First-principles data

crystal  system  theory  Cl-Al distance at the transition state (a bond that the reaction forms) [Å]  Si-F distance at the transition state (a bond that the reaction forms) [Å]  Si-Cl distance at the transition state (a bond that the reaction breaks) [Å]  F-Al distance at the transition state (a bond that the reaction breaks, shorter of two) [Å]  F-Al distance at the transition state (a bond that the reaction breaks, longer of two) [Å]  lower bound on the transition state's imaginary frequency [cm-1]
fluorine-passivated α-Al₂O₃(0001) with 15.3 fluorine atoms per nm²  ligand transfer F* + SiH2Cl2 → Cl* + SiH2FCl, which hands Cl to a top Al atom (originally bonded to 3 O and 3 F), 1.37 nm² cell  r2SCAN+rVV10  2.28  1.84  2.59  1.86  2.47  132